First-principles data

Task: estimate the r2SCAN ΔSCF on r2SCAN+rVV10 geometries result for an O atom (in a molecule with no bond to the surface; bonded to C; accepting an H bond from O) of intact adsorbed CF3COOH on a-Al2O3 with OH coverage of 7.2 nm⁻² (areal coverage of 0.90 per square nanometer) (remark: not checked against measurements; one small patch, and a learned potential made the glass; the surface is metastable, as it has a lower form; at best metastable, as a reacted form is lower).
Answer: O 1s binding energy minus that of O bonded to C in gaseous CF3COOH -1.70 eV, initial-state part of BE(O 1s) − BE(1s of C-bonded O in CF3COOH gas) -0.32 eV and final-state effect on the O 1s core-electron binding energy shift from O bonded to C in gaseous CF3COOH -1.38 eV

Q: What does LAK ΔSCF on r2SCAN geometries give for an O atom (neighbours Ga at 1.98 Å (which has 4 O), In at 2.10 Å (5 O), Zn at 2.14 Å (4 O), In at 2.18 Å (5 O); 2.45 Å from the defect) at interstitial H (charge -1; as H on metal; nearest metals Zn at 1.7 Å, Ga at 1.8 Å, Zn at 2.7 Å, Ga at 2.9 Å and Zn at 3.0 Å) in non-crystalline InGaZnO4 (remark: not checked against measurements; a learned potential made the glass; usually not the lowest form at this charge; without the cell's charged background, about 0.2 eV higher per unit of positive charge)?
A: The ΔE_B(O 1s) with respect to the pristine-film O average is -0.13 eV.

Task: estimate the PBEsol ΔSCF on r2SCAN geometries result for the B_Si-H_i associate in α-quartz silica [P3_221] (charge 0, atom: O with 2 Si at 1.63 Å, 2.3 Å from the defect) (remark: such values missed their lab check).
Answer: ΔE_B(O 1s) relative to the perfect crystal 0.22 eV

Task: estimate the r2SCAN ΔSCF on HSE06 geometries result for an O atom (bonded to 1 Si at 1.63 Å and 2 Hf at 2.02 to 2.35 Å; 3.3 Å from the defect's centre; at the interface) at an O vacancy (charge -1; spin moment 1 μB; 0.2 Å into the monoclinic HfO2 from the interface) in a stack of m-phase HfO2(001) on an amorphous SiO2 layer (remark: atoms' shifts narrowly missed their lab check; one small model of the interface; the mean of any spin-split line).
Answer: O 1s core-level shift relative to the mean binding energy inside the defect-free monoclinic HfO2 0.01 eV